Calculated properties

bare ruthenium(0001) versus amorphous Ta2O5, OH coverage 4.7 nm⁻², initial uptake of (1-ethyl-1,4-cyclohexadiene)(ethylbenzene)ruthenium with no inhibitor, precursor at 10 Pa by transition-state theory on r2SCAN+rVV10 (no better than guessing on published processes) (remark: this method missed its lab check on sticking probabilities; first steps on ideal surfaces, not a film's selectivity; one patch of a glass that a learned potential made; the limits are for a further step that takes 1 s or no time; the slab has a lower form; this approach missed its lab check on selectivity; uptake on Ru(0001) may be too high; uptake on Ta2O5 is rough) => upper limit of log10 of the uptake rate on Ru(0001) over that on Ta2O5 (150 °C) 9.6, upper limit of log10 of the uptake rate on Ru(0001) over that on Ta2O5 (250 °C) 8.7, upper limit of log10 of the uptake rate on Ru(0001) over that on Ta2O5 (350 °C) 8.1